DFT results

Ti₂Mo₄Ga₃C₃ [C2/c, no. 15] was studied in r²SCAN, where its mean Bader basin volume (Ti) equals 9.4 Å³, its mean Bader basin volume (Mo) equals 14.1 Å³, its mean Bader basin volume (Ga) equals 17.9 Å³ and its mean Bader basin volume (C) equals 10.1 Å³.

Within r²SCAN, K₂BiWO₄(PO₄) [Ibca, no. 73] is found to have a calculated least direct gap with spin-orbit coupling of 4.04 eV.

MnRhZn₄ [Immm, no. 71] was studied in r²SCAN, where its resistivity times mean free path along worst axis equals 37.3 ×10⁻¹⁶ Ω m².

Within r2SCAN+U, LiVHP2O7 [P-1] is found to have a net moment of 0.00 μB/atom.